Simulation summary

hexagonal ThAlSi2 in P-6m2 / DFT-r2SCAN / volume 22.2 Å³/atom
tetragonal Mn3MoN4 in I-42m / DFT-r2SCAN / volume 12.3 Å³/atom
monoclinic ScGaO2 in P21/c / DFT-r2SCAN / formation energy -2.71 eV/atom
tetragonal BaMgPb in P4/nmm / r2SCAN with spin-orbit coupling / inversion energy by r2SCAN (negative if inverted) -0.06 eV
monoclinic Ag3F8 in P21/c / DFT-HSE06 / theoretical band gap 2.37 eV
hexagonal Ta2OsC in P63/mmc / DFT-r2SCAN / magnetic moment 0.00 μB/atom
monoclinic FeMoO3 in C2/m / DFT-HSE06 / theoretical band gap 1.00 eV
tetragonal BaPt2Al2 in I4/mmm / DFT-r2SCAN / volume 21.7 Å³/atom
trigonal Co2Ni6Cu2H5 in P-3m1 / DFT-r2SCAN (remark: the magnetic order is undecided) / magnetic moment 0.00 μB/atom
hexagonal Ti4Cr2AlC5 in P63/mmc / DFT-r2SCAN / theoretical band gap 0.00 eV
triclinic Zn2Ni2O5 in P-1 / r2SCAN+U (remark: the magnetic order is undecided) / largest atomic moment 1.65 μB / magnetisation 0.26 T / size of the spin polarisation at Fermi level 76 % / lead of parallel spins over the best other order 2 meV per magnetic atom
orthorhombic Ca2La3Ge5 in Cmcm / DFT-r2SCAN (remark: the magnetic order is undecided) / largest atomic moment 0.12 μB / magnetisation 0.01 T / size of the spin polarisation at Fermi level 2 %
Fe5O8 in Pmna / r2SCAN+U / bulk modulus 161 GPa
Fe4Os in Fmmm / DFT-r2SCAN / magnetic moment 0.00 μB/atom
hexagonal MgVMo3N6 in P6322 / DFT-r2SCAN (remark: the magnetic order is undecided) / largest atomic moment 0.92 μB / magnetisation 0.00 T / size of the spin polarisation at Fermi level 0.00 %
orthorhombic SrAu5Al2As in Pmm2 / DFT-r2SCAN / magnetic moment 0.00 μB/atom